{"formula": "alpha-Al₂O₃", "case": "La incorporated on the Al sublattice adjacent to Cu in an interstitial position (La_Al–Cuᵢ), global-minimum configuration found for each charge state", "xc": "HSE", "remark": "not checked against measurements", "lowest principal value of the elastic dipole (positive if it expands the crystal) (charge +1, Fermi level at the valence band top) [eV]": 44.8, "middle principal value of the elastic dipole (positive if it expands the crystal) (charge +1, Fermi level at the valence band top) [eV]": 46.1, "highest principal value of the elastic dipole (positive if it expands the crystal) (charge +1, Fermi level at the valence band top) [eV]": 46.1}
{"formula": "4H-SiC", "case": "Sc incorporated on the Si sublattice adjacent to a C monovacancy (Sc_Si–V_C), global-minimum configuration found for each charge state", "xc": "r²SCAN", "remark": "the spin is unsure; not checked against measurements", "lowest principal value of the elastic dipole (positive if it expands the crystal) (charge -1, Fermi level at the valence band top) [eV]": -6.0, "middle principal value of the elastic dipole (positive if it expands the crystal) (charge -1, Fermi level at the valence band top) [eV]": 5.7, "highest principal value of the elastic dipole (positive if it expands the crystal) (charge -1, Fermi level at the valence band top) [eV]": 20.9}
{"formula": "cubic CaF₂", "sg": "Fm-3m, cubic", "case": "La incorporated on the Ca sublattice adjacent to Na incorporated on the Ca sublattice (La_Ca–Na_Ca), global-minimum configuration found for each charge state", "xc": "r²SCAN", "remark": "not checked against measurements", "lowest principal value of the elastic dipole (positive if it expands the crystal) (charge 0) [eV]": 5.6, "middle principal value of the elastic dipole (positive if it expands the crystal) (charge 0) [eV]": 6.0, "highest principal value of the elastic dipole (positive if it expands the crystal) (charge 0) [eV]": 6.4}
{"formula": "m-HfO₂", "case": "Ca incorporated on the Hf sublattice adjacent to S incorporated on the O sublattice (Ca_Hf–S_O), global-minimum configuration found for each charge state", "xc": "HSE", "remark": "not checked against measurements", "lowest principal value of the elastic dipole (positive if it expands the crystal) (charge +2, Fermi level at the valence band top) [eV]": 16.1, "middle principal value of the elastic dipole (positive if it expands the crystal) (charge +2, Fermi level at the valence band top) [eV]": 19.9, "highest principal value of the elastic dipole (positive if it expands the crystal) (charge +2, Fermi level at the valence band top) [eV]": 30.1}
{"formula": "α-quartz SiO₂", "sg": "P3₂21, trigonal", "case": "C incorporated on the O sublattice adjacent to Hf incorporated on the Si sublattice (C_O–Hf_Si), global-minimum configuration found for each charge state", "xc": "r²SCAN", "remark": "depends on the cell's size; the supercell may bias an open shell's anisotropy; not checked against measurements", "lowest principal value of the elastic dipole (positive if it expands the crystal) (charge +1, Fermi level at the valence band top) [eV]": -13.8, "middle principal value of the elastic dipole (positive if it expands the crystal) (charge +1, Fermi level at the valence band top) [eV]": 5.9, "highest principal value of the elastic dipole (positive if it expands the crystal) (charge +1, Fermi level at the valence band top) [eV]": 18.3}
{"formula": "GaN", "case": "As incorporated on the N sublattice adjacent to Mg incorporated on the Ga sublattice (As_N–Mg_Ga), global-minimum configuration found for each charge state", "xc": "DD-r²SCAN", "remark": "not checked against measurements", "lowest principal value of the elastic dipole (positive if it expands the crystal) (charge 0) [eV]": 14.9, "middle principal value of the elastic dipole (positive if it expands the crystal) (charge 0) [eV]": 28.3, "highest principal value of the elastic dipole (positive if it expands the crystal) (charge 0) [eV]": 28.3}
{"formula": "baddeleyite (ZrO₂)", "case": "N incorporated on the O sublattice adjacent to Ti incorporated on the Zr sublattice (N_O–Ti_Zr), global-minimum configuration found for each charge state", "xc": "HSE", "remark": "not checked against measurements", "lowest principal value of the elastic dipole (positive if it expands the crystal) (charge -1, Fermi level at the valence band top) [eV]": -9.2, "middle principal value of the elastic dipole (positive if it expands the crystal) (charge -1, Fermi level at the valence band top) [eV]": -5.0, "highest principal value of the elastic dipole (positive if it expands the crystal) (charge -1, Fermi level at the valence band top) [eV]": -2.4}
{"formula": "HfSiO4", "sg": "I41/amd", "case": "Ti on Hf's site next to interstitial H, in its lowest form at each charge", "xc": "DD-r²SCAN", "remark": "the supercell may bias an open shell's anisotropy; not checked against measurements", "lowest principal value of the elastic dipole (positive if it expands the crystal) (charge 0) [eV]": -2.2, "middle principal value of the elastic dipole (positive if it expands the crystal) (charge 0) [eV]": -0.1, "highest principal value of the elastic dipole (positive if it expands the crystal) (charge 0) [eV]": 3.5}
{"formula": "tetragonal GeO₂", "case": "Al incorporated on the Ge sublattice adjacent to Si incorporated on the Ge sublattice (Al_Ge–Si_Ge), global-minimum configuration found for each charge state", "xc": "HSE", "remark": "not checked against measurements", "lowest principal value of the elastic dipole (positive if it expands the crystal) (charge -1, Fermi level at the valence band top) [eV]": -10.8, "middle principal value of the elastic dipole (positive if it expands the crystal) (charge -1, Fermi level at the valence band top) [eV]": -8.1, "highest principal value of the elastic dipole (positive if it expands the crystal) (charge -1, Fermi level at the valence band top) [eV]": -5.3}
{"formula": "ordered Hf₀.₅Zr₀.₅O₂", "sg": "Pc, monoclinic", "case": "La incorporated on the Hf sublattice adjacent to Y incorporated on the Zr sublattice (La_Hf–Y_Zr), ordered alloy, ground-state structure in each charge state", "xc": "r²SCAN", "remark": "the pair may not be bound; not checked against measurements", "lowest principal value of the elastic dipole (positive if it expands the crystal) (charge -2, Fermi level at the valence band top) [eV]": 22.5, "middle principal value of the elastic dipole (positive if it expands the crystal) (charge -2, Fermi level at the valence band top) [eV]": 29.0, "highest principal value of the elastic dipole (positive if it expands the crystal) (charge -2, Fermi level at the valence band top) [eV]": 38.9}
{"formula": "cubic BN", "sg": "F-43m, cubic", "case": "Be incorporated on the B sublattice adjacent to Mg incorporated on the B sublattice (Be_B–Mg_B), global-minimum configuration found for each charge state", "xc": "DD-r²SCAN", "remark": "the pair may not be bound; not checked against measurements", "lowest principal value of the elastic dipole (positive if it expands the crystal) (charge -2, Fermi level at the valence band top) [eV]": 30.1, "middle principal value of the elastic dipole (positive if it expands the crystal) (charge -2, Fermi level at the valence band top) [eV]": 35.0, "highest principal value of the elastic dipole (positive if it expands the crystal) (charge -2, Fermi level at the valence band top) [eV]": 36.6}
{"formula": "Ge", "case": "substitutional C atom adjacent to a substitutional Ga atom (C_Ge–Ga_Ge), global-minimum configuration found for each charge state", "xc": "HSE", "lowest principal value of the elastic dipole (positive if it expands the crystal) (charge -1, Fermi level at the valence band top) [eV]": -12.6, "middle principal value of the elastic dipole (positive if it expands the crystal) (charge -1, Fermi level at the valence band top) [eV]": -12.6, "highest principal value of the elastic dipole (positive if it expands the crystal) (charge -1, Fermi level at the valence band top) [eV]": -12.0}